First-principles data

| compound | space group | system | functional | remark | result |
|---|---|---|---|---|---|
| RuCo4Si10 | C2/m | Pd substituting for Co (site 1 of 2), 1 in 8 | DFT-LDA | doubtful: it includes the strain energy of another functional's geometry | substitution energy 0.70 eV |
| NbS4W | R3m | Ta incorporated on the Nb sublattice, 1 in 4 | PBE+D3(BJ) | - | density of states within about 0.4 eV of the Fermi level 0.347 states/eV per atom |
| BaSi(001) | Cmcm | 6.2 Å film | MACE-MPA-0 (machine-learned potential) | - | surface energy 0.48 J/m2 |
| ordered Sc0.5Ga0.125Al0.375N | Pm | neutral Al-site vacancy (site 1 of 3), 32-atom cell, from the pure elements | GGA-PBEsol | - | formation energy 7.22 eV |
| Mg2CdZnS4 | I-42m | Sb substituting for Zn, under +1.2% of biaxial strain in the (001) plane, 1 in 4 | GGA-PBE | - | substitution energy 3.39 eV |
| CsGaS2-mC16 | C2/c | (001) surface, 11.0 Å film | GGA-PBEsol | - | computed band gap 2.76 eV |
| MoN2Ta | P-3m1 | neutral C interstitial defect, 36-atom cell | GGA-PBE | - | density of states within about 0.4 eV of the Fermi level 0.363 states/eV per atom |
| CHf2N2Zr(10-10) | P-3m1 | 11.3 Å film | GGA-PBE | - | work function 3.75 eV |